Calculated properties

dititanium nitride (Ti$_2$N) (space group #136), titanium-site potassium
functional: DFT-r2SCAN
K magnetic moment: 0 μB
relaxation volume ΔV_rel: 12.0 Å³
shortest K-N interatomic distance: 2.28 Å
shortest K-Ti interatomic distance: 2.96 Å